* Y5SbTe4 (I4/m), element: Sb: r²SCAN+rVV10, calibrated isomer shift of ¹²¹Sb 1.79 mm/s
* YAgSb2 (P4/nmm), element: Sb: r²SCAN, calibrated isomer shift of ¹²¹Sb -0.07 mm/s